Computed values

α-quartz SiO2 [P3221, #154], fluorine at an interstitial site neighboring a carbon dopant on an oxygen site, charge 0, spin 1/2, about C1 symmetry by DD-PBE0 on HSE06 geometries -> total carbon spin population 0.79 electrons, total fluorine spin population 0.09 electrons, total oxygen spin population 0.08 electrons, total silicon spin population 0.04 electrons
O vacancy with added 2 H near the interface of HfO2 on Si(001), 0.3 Å into the amorphous HfO2 from interface 1, the upper (001) face of Si against HfO2 by r²SCAN (remark: one site in one model; one charge is only metastable; the same calculation in HSE06 missed its lab check) -> E(+1/0) − EV, with EV of Si -1.09 eV
carbon-doped oxide (SiCOH) with two CH3 for every three Si (amorphous Si27C18O45H54 model), one Ar atom, at one cell's bottleneck, centred 1.54 Å from the nearest atom of the undisturbed glass, closest contact Ar to H 2.60 Å by transition-state theory on r2SCAN+rVV10 (remark: not checked against measurements; the glass is a bond-switching model; uncertain by an order of magnitude or more; a real film may be far more permeable) -> base-10 logarithm of the gas permeability of that cell in mol/(m·s·Pa) at 25 °C in the dilute limit -18.6, base-10 logarithm of the gas permeability of that cell in mol/(m·s·Pa) at 200 °C in the dilute limit -16.7, base-10 logarithm of the gas permeability of that cell in mol/(m·s·Pa) at 400 °C in the dilute limit -15.7
gas-phase dissociative electron attachment e⁻ + NEt2 → NEt + C2H5⁻, parent molecule: diethylaminyl radical by B2GP-PLYP-D3(BJ)//ωB97X-D3(BJ) (remark: not checked against measurements) -> thermodynamic threshold (T = 0 K) 3.39 eV
Zr-doped wurtzite Al0.75Sc0.25N with Zr on 6.25% of cation sites and charge-compensating vacancies on 2.08% of cation sites, stress-free, one quasi-random Al32Sc12Zr3N48 cell, uniform polarization reversal through the layered hexagonal structure by r²SCAN (remark: the same calculation in r2SCAN+rVV10 missed its lab check; real films switch at far lower fields) -> forward intrinsic coercive field (maximum-slope estimate from the switching path) 14.5 MV/cm, Ec,int from the path's maximum slope, backward direction 13.5 MV/cm
the reaction CH3N(C)CH2CN(CH2)CH3* + O* → CH3N(C)CH2CN(CH)CH3* + OH* on Ni(111) by rev-vdW-DF2 -> r(C···H) of the scissile bond in the transition structure 1.42 Å, dTS(H-O), forming bond 1.31 Å, magnitude of the imaginary vibrational wavenumber at the saddle point, slab kept rigid 1591 cm⁻¹, net Bader charge on the adsorbate in the activated complex -1.39 e, ZPE difference between transition state and initial state -0.17 eV
amorphous In-Ga-Zn oxide (In:Ga:Zn = 2:1:3), H atom (neighbours Zn at 1.62 Å (which has 3 O), Zn at 1.74 Å (3 O); nearest O at 2.55 and 2.61 Å; H at 2.19 Å) at an O vacancy holding two H (charge 0; as two H on metals; the missing O was bonded to 1 In, 1 Ga and 2 Zn; nearest metals Ga at 1.9 Å, Zn at 2.1 Å, Zn at 2.1 Å, In at 2.4 Å and Zn at 3.3 Å) by r²SCAN (remark: such values missed their lab check, which had only other elements; a learned potential made the glass) -> ²H C_Q 0.081 MHz, ηQ 0.10
hexagonal ZnO [P63mc, #186], wurtzite structure, in shear on (10-11) along [-12-10], other stresses relaxed by r²SCAN -> relative change in shear-plane spacing at 1.4% shear strain 0.0 %, relative change in shear-plane spacing at 3.5% shear strain 0.0 %, relative change in shear-plane spacing at 7% shear strain 0.0 %, relative change in shear-plane spacing at 10.5% shear strain 0.1 %, relative change in shear-plane spacing at 14% shear strain 0.2 %, relative change in shear-plane spacing at 17.5% shear strain 0.2 %
Nd-doped polar orthorhombic ZrO2 (Pca2₁) with Nd on 6.25% of cation sites and charge-compensating vacancies on 1.56% of O sites, stress-free, one quasi-random Zr30Nd2O63 cell, single domain, axis 1 the long one and 3 along the polarization as counted from fluorite by LDA (remark: not checked against measurements) -> 33 component of the piezoelectric strain tensor d -4.2 pm/V, 31 component of the piezoelectric strain tensor d 0.2 pm/V, 32 component of the piezoelectric strain tensor d -3.4 pm/V, 15 component of the piezoelectric strain tensor d -1.7 pm/V, 24 component of the piezoelectric strain tensor d 9.5 pm/V, d33,f with in-plane substrate clamping, along c -5.34 pm/V
4H-SiC [P63mc], interstitial O, 4H polytype, charge +1, spin 1/2, about Cs symmetry, nucleus: Si with 4 C at 1.86 to 1.89 Å, 4.41 Å from the atom with the most spin, mean of 2 alike by HSE06 (remark: the isotropic part lacks core polarization) -> isotropic hyperfine constant a(²⁹Si) -11.5 MHz, A_dip(²⁹Si) (A∥ = A_iso + 2A_dip) -1.44 MHz
ZrO2 in the centrosymmetric, antipolar orthorhombic Pbca structure, clamped to the polar phase's (001) plane at -3% biaxial strain, in its own lowest orientation by r2SCAN+rVV10 -> effective number of nearest neighbors of Zr 6.8, mean bond length at Zr sites 2.144 Å, effective number of nearest neighbors of O 3.4, mean bond length at O sites 2.141 Å
the aqueous cleavage of the Ge-H bond of Ge(SiH3)2(OH)-H (a cluster model of SiGe) by F⁻, 3 further explicit waters, etchant at 1 mol/L, associative path by B3LYP-D4/C-PCM (remark: this method missed its lab check; ωB97M-V's barriers for Ge and SiGe are far above those from measured etch rates) -> Gibbs free energy increase at 25 °C between the two points that define the ωB97M-V barrier 144.7 kJ mol⁻¹
dissociation of adsorbed Mo(CO)6 into adsorbed Mo(CO)5 and CO on the Si-terminated Mo3Si(110) surface by RPBE//rev-vdW-DF2 (remark: the reactant is unbound in this method, so this means little) -> forward activation barrier from the adsorbed reactant 1.68 eV
one H2 molecule on free-standing monolayer h-BN with a ten-atom hole (two fused rings) whose 8 rim atoms each carry one H, the relaxed defect's two sides differ, and one is called the upper, at the transition state for passing through by r2SCAN+rVV10 -> theoretical E_LUMO − E_HOMO at Γ (94 sheet atoms per periodic cell) 4.91 eV
polar orthorhombic (Pca21) Hf0.5Zr0.5O2 with Ti on 6.25% of the cation sites, (001) film at +3% biaxial strain, one quasi-random Hf15Zr15Ti2O64 cell, single domain, axis 1 the long one and 3 along the polarization as counted from fluorite by PBEsol (remark: not checked against measurements) -> e33 piezoelectric coefficient -2.66 C m⁻², e31 piezoelectric coefficient -4.71 C m⁻², e32 piezoelectric coefficient -2.62 C m⁻², e15 piezoelectric coefficient -1.02 C m⁻², e24 piezoelectric coefficient 0.38 C m⁻²
MoOCl4 on Cl-precovered Mo(110) (5.3 Cl/nm²), 1.12 nm² cell by rev-vdW-DF2 (remark: the layer rearranges into a higher form than its reference, and a lower one may exist; it may split as it lands) -> shortest Mo-Mo bond length at the adsorbate/surface interface 2.50 Å, shortest Cl-Mo distance (adsorbate Cl, surface Mo) 2.44 Å, shortest O-Mo distance (adsorbate O, surface Mo) 2.08 Å, maximum Mo-Cl bond length within the adsorbate 2.56 Å, intra-adsorbate Mo–O bond length 2.13 Å
H3PO4-mediated Si–O bond hydrolysis in Si(OSiH3)2Cl–OSiH3 (SiO2 cluster model) in water, 3 further explicit waters, etchant at 1 mol/L, associative path by PBE0-D3(BJ)/SMD//B3LYP-D4 (remark: this method missed its lab check) -> activation free energy at 25 °C (largest rise from the reactants or any earlier minimum) 76.3 kJ mol⁻¹, log₁₀(k_TST/s⁻¹) per bond (25 °C, [etchant] = 1 M) -0.6
P substituting for Ru at the metastable form of the coincidence interface of RuAl(110) with O-terminated α-quartz SiO2(0001), most stable site, one solute atom per 1.26 nm², matched at 10:6 surface cells, rotated by 0°, SiO2 strained by 1.1% and -1% by r²SCAN (remark: an idealized interface, with no sites tried inside the SiO2; the partner has distorted; the clean interface may be only metastable; the host has moments that may be an artifact; the interface was relaxed in a higher electronic state) -> shortest P-Ru distance from the solute 2.28 Å, shortest P-Al distance from the solute 2.67 Å, shortest P-O distance from the solute 2.92 Å, Bader charge of the phosphorus solute -0.33 e, site volume of the P solute from Voronoi tessellation 16.6 Å^3
beta-Ga2O3 [C2/m, #12], hydrogen at an interstitial site neighboring a gallium vacancy, charge -2, at a 4-fold site of Ga, 4-fold site of Ga and a 4-fold site of Ga, C1 symmetry, local vibrational mode: the 2nd highest of 2, a bend or wag of H across its bond to O by r²SCAN -> kinetic energy distribution (KED) fraction for the H atom in the defect 0.82, fractional contribution to the kinetic energy of the mode from one oxygen atom located 0.97 Å from the defect hydrogen 0.13
bare m-HfO2(001) surface, F atom (bonded to 2 Hf of the surface) of reacted WF6 (split into F5OW (with O from the slab, on Hf) and F (on Hf)), coverage 0.95 per nm² by r2SCAN ΔSCF on r2SCAN+rVV10 geometries (remark: not checked against measurements; the surface is metastable, as it has a lower form; other products may be lower) -> F 1s BE shift (reference: F attached to W in WF6 vapor) -2.43 eV, initial-state contribution to the F 1s core-level shift relative to F bonded to W in gas-phase WF6 -1.28 eV, final-state contribution to the F 1s core-level shift relative to F bonded to W in gas-phase WF6 -1.15 eV
monoclinic GaAl7N8 [Cm, #8], boron dopant on a gallium site, an ordered alloy by DD-RSH-CAM -> trap level Et − Ev (2+/0) 0.48 eV, trap depth Ec − Et (2+/0) 5.51 eV
the gas-phase dissociative electron attachment e⁻ + BMe(PH3) → B(PH3)⁻ + CH3 by PBE0-D3(BJ)//ωB97X-D3(BJ) (remark: not checked against measurements; a ground state's spin is unsure) -> thermodynamic threshold (T = 0 K) 3.02 eV
gaseous AlF(NH2)2, name: diamidofluoroaluminium by CCSD(T)//ωB97X-D3(BJ) (remark: not checked against measurements; the ion is at best metastable) -> adiabatic electron affinity EA_ad -0.18 eV, anion VDE 0.69 eV
fragmentation of gaseous Se(CF3)Cl into SeCl and CF3⁻ upon electron capture by CCSD(T)//ωB97X-D3(BJ) (remark: not checked against measurements) -> thermodynamic threshold (T = 0 K) 0.76 eV
amorphous InGaZnO4 of low density (4.75 g/cm³), O atom (neighbours Ga at 1.87 Å (which has 4 O), Ga at 2.03 Å (4 O), In at 2.21 Å (5 O), In at 2.28 Å (5 O); 2.63 Å from the defect) at interstitial H (charge -1; as H on metal; nearest metals Ga at 1.6 Å, In at 2.6 Å, Zn at 2.7 Å, In at 3.4 Å and Ga at 3.6 Å) by HSE06 on r2SCAN geometries (remark: such values missed their lab check; a learned potential made the glass; usually not the lowest form at this charge) -> ¹⁷O quadrupolar coupling constant C_Q -2.77 MHz, ηQ 0.17
bare tetragonal W2N(001), of the β-Mo2N type, RuO4 adsorbed, 1.46 nm² cell, gas at 10 Pa by transition-state theory on r2SCAN+rVV10 (remark: not checked against measurements; the slab has a lower form) -> log10 of the equilibrium site occupancy (fraction of sites) by the intact molecule at 250 °C, neglecting reactions 0.0
zinc-blende BP [F-43m], O on P's site, charge +1, no free-carrier scattering, 1e20 defects/cm³ by PBEsol (partly with r2SCAN force constants) + T-matrix and Boltzmann transport (remark: the same calculation in r2SCAN missed its lab check on dopants that give free carriers) -> lattice thermal conductivity κL at 200 K 327 W/(m·K), lattice thermal conductivity κL at 400 K 157 W/(m·K), lattice thermal conductivity κL at 600 K 111 W/(m·K)
the gas-phase dissociative electron attachment e⁻ + AlMe2(OAc) → AlMe2 + OAc⁻ by ωB97M-V//ωB97X-D3(BJ) (remark: not checked against measurements) -> thermodynamic threshold (T = 0 K) 2.93 eV
bare Ru(0001), reaction HfCp(NMe2)3 → Hf(C5H5)(NMe2)2* + NMe2* (HfCp(NMe2)3 = (cyclopentadienyl)tris(dimethylamido)hafnium) at a full inhibitor layer of acetylacetone (enol) (bound by Hacac → C5H7O2* + ½ H2; 2.5 per nm²), 1.57 nm² cell by r2SCAN+rVV10 (remark: an unconfirmed saddle; the inhibitors move aside, over an unknown barrier) -> r‡(Hf–N) for the reacting atoms 3.06 Å, r‡(N–Ru) for the reacting atoms 2.18 Å
Ge-doped rutile TiO2 (1 Ge replacing Ti in 16 formula units), stress-free, space group Fmmm by r2SCAN+rVV10 (remark: not checked against measurements) -> theoretical energy gap 2.16 eV
the gas-phase dissociative electron attachment e⁻ + VO(OH) → V(OH) + O⁻ by B2GP-PLYP-D3(BJ)//ωB97X-D3(BJ) (remark: not checked against measurements) -> thermodynamic threshold (T = 0 K) 5.28 eV
gas-phase reaction ReCp(CO)2(py) → ReCp(CO)(py) + CO, py: pyridine by PBE0-D3(BJ) (remark: not checked against measurements; a ground state's spin is unsure) -> bond dissociation enthalpy at 298 K 293.9 kJ mol⁻¹, ΔS_rxn at 298 K and 1 bar 161 J/(mol K)